Calculated properties

Crystal & Space group & Functional & Sizes of the largest moments within atomic spheres (Ag) [μB] & Sizes of the largest moments within atomic spheres (F) [μB] \\
\hline
Ag$_{6}$F$_{12}$Sc & R$\bar{3}$, rhombohedral & HSE06 & 0.33 & 0.13 \\